Calculated properties

## SnGe₂Si(111) (space group #122)
r2SCAN meta-GGA results
remark: may be polar
surface energy per unit area: 1.13 J/m2

## La5RuTe4 (space group C2/m), (201) surface
r2SCAN meta-GGA results
surface energy per unit area: 0.56 J/m2